uncovered (111) face of iridium, surface Ir atom (bonded to 9 Ir, and to O of the adsorbate; level with the adsorbate-free surface's top heavy atom) beside intact adsorbed N2O, 0.98 nm⁻² coverage by r2SCAN+rVV10 (remark: at best metastable, as a reacted form is lower) -> min. Ir-Ir bond distance 2.69 Å, maximum Ir–Ir bond length 2.77 Å, Ir–O(ads) bond length 2.04 Å